First-principles data

crystal	symmetry	case	method	remark	result	lab value
Cs2Pb2Te3	I213	-	HSE06	-	calculated bandgap energy 1.64 eV	-
ordered K$_{0.8}$Li$_{0.2}$AlTe$_2$	I$\bar{4}$	-	HSEsol	-	ΔH$_f$ -0.85 eV per atom	-
BaMnIrO$_6$	P312	-	r²SCAN	-	atomic volume 14.4 Å³/atom	-
NaCl-type ThN	-	-	r²SCAN	-	density 11.83 g cm⁻³; decomposition energy (negative if stable) -94 meV atom⁻¹; atomization energy per atom 7.09 eV per atom; total density of states (TDOS) at E$_F$ 0.51 per eV per atom	density = 11.91 g/cm³ (B1), cohesive energy = 1426 kJ/mol (heats of formation)
NaCN	Imm2	-	HSE06	-	calculated direct gap E$_g$^dir 7.10 eV	-
NaPbAsTe$_3$	Cm	-	r2SCAN+rVV10	-	density 6.18 g cm⁻³; decomposition energy (negative if stable) 41 meV atom⁻¹; atomization energy per atom 2.89 eV per atom	-
hexagonal La(OH)$_3$	-	-	r2SCAN+rVV10	-	density 4.50 g cm⁻³; decomposition energy (negative if stable) -58 meV atom⁻¹; atomization energy per atom 4.95 eV per atom	density = 4.45 g/cm³ (hexagonal)
MnTi2Te6	P-3m1	-	r2SCAN+rVV10	the magnetic order is undecided	magnetization M 0.35 μB per atom	-
LaIr$_3$B	Pm$\bar{3}$m	-	PBE	-	ΔH$_f$ -0.47 eV per atom	-
LiErS$_2$	P$\bar{3}$m1	-	HSE06	4f levels left out	calculated direct gap E$_g$^dir 3.45 eV	-
Li$_2$AuF$_5$	I4/m	-	r²SCAN	-	atomic volume 13.6 Å³/atom	-
LiYSi$_2$O$_6$	C2/c	-	TASK	-	calculated min. direct gap minus E$_g$ (TASK mGGA) 0.02 eV	-
pašavaite (Pd$_3$Pb$_2$Te$_2$)	-	-	PBE	-	density 9.46 g cm⁻³; decomposition energy (negative if stable) -31 meV atom⁻¹; atomization energy per atom 3.50 eV per atom; total density of states (TDOS) at E$_F$ 0.25 per eV per atom	density = 9.9 g/cm³ (pašavaite, directly measured, synthetic)
ordered Sr$_{0.5}$Ca$_{0.5}$HfO$_3$	I$\bar{4}$2m	-	r²SCAN	-	density 7.26 g cm⁻³; decomposition energy (negative if stable) 36 meV atom⁻¹; atomization energy per atom 6.98 eV per atom	-
RbMgBi	P4/nmm	-	PBE	-	ΔH$_f$ -0.48 eV per atom	-
Mn6Pt2N	P4/mmm	-	PBE	-	ΔH$_f$ -0.29 eV per atom	-
KY(SO4)2	R32	-	HSE06	-	calculated direct gap E$_g$^dir 7.46 eV; density 2.84 g cm⁻³; decomposition energy (negative if stable) 17 meV atom⁻¹	-
TlGe$_3$SbTe$_5$	R3m	-	HSEsol	-	calculated direct gap E$_g$^dir 0.75 eV; density 6.83 g cm⁻³; decomposition energy (negative if stable) 19 meV atom⁻¹	-
Nd$_2$MnMoO$_6$	P2$_1$/c	-	r2SCAN+U	-	ΔH$_f$ -2.93 eV per atom	-
Li$_2$Mn$_3$CuP$_3$	Pmmn	-	r²SCAN	-	ΔH$_f$ -0.58 eV per atom	-
GdB2C	I41/amd	-	r²SCAN	-	density 6.84 g cm⁻³; decomposition energy (negative if stable) 87 meV atom⁻¹; atomization energy per atom 6.48 eV per atom; total density of states (TDOS) at E$_F$ 0.15 per eV per atom	-
Mn$_2$NiAuSn$_2$	P$\bar{4}$m2	-	r²SCAN	-	atomic volume 19.2 Å³/atom	-
KHg	P$\bar{1}$	-	r²SCAN	-	magnetization M 0.00 μB per atom	-
rock-salt RbCl	Fm-3m	-	evGW0	-	calculated bandgap energy 8.68 eV	band gap = 8.35 eV (NaCl structure)
RbTl$_3$Te$_4$	I422	-	HSE06	-	calculated direct gap E$_g$^dir 1.20 eV	-
Cu$_2$VO$_4$	I4$_1$/amd	non-spin-polarized	r²SCAN	-	calculated bandgap energy 0.00 eV	-
PtI$_2$	P4$_2$/m	-	r2SCAN+rVV10	-	magnetization M 0.00 μB per atom	-
ScMnCo$_2$Si$_2$	P2$_1$/m	-	r²SCAN	-	ΔH$_f$ -0.60 eV per atom	-
TlTaSe$_3$	Cmc2$_1$	-	r2SCAN+rVV10	-	ΔH$_f$ -0.72 eV per atom	-
LiBeSb	P6$_3$mc	-	r²SCAN	-	density 4.50 g cm⁻³; decomposition energy (negative if stable) 15 meV atom⁻¹; atomization energy per atom 2.97 eV per atom	-
LaBiFe$_2$O$_6$	R$\bar{3}$	-	r2SCAN+rVV10	-	density 7.75 g cm⁻³; decomposition energy (negative if stable) 31 meV atom⁻¹; atomization energy per atom 5.54 eV per atom	-
BaAuBi	F$\bar{4}$3m	-	r2SCAN with spin-orbit coupling	-	energy gap at the r²SCAN level with spin–orbit interaction 0.00 eV	-